Calculated properties

- amorphous InGaZnO4 (a-InGaZnO4), Zn atom (neighbours O at 1.94, 1.95 and 2.02 Å; H at 1.66 Å; nearest metal Zn at 2.93 Å; 1.66 Å from the defect) at an O vacancy holding two H (charge 0; as two H on metals; the missing O was bonded to 3 In and 1 Zn; nearest metals In at 2.1 Å, In at 2.3 Å, Zn at 2.3 Å, In at 2.4 Å and Zn at 2.9 Å): HSE06 on r2SCAN geometries (remark: such values missed their lab check; a learned potential made the glass; includes a lasting rearrangement of the glass) ⁶⁷Zn NMR quadrupolar coupling parameter C_Q -16.3 MHz, EFG tensor asymmetry 0.82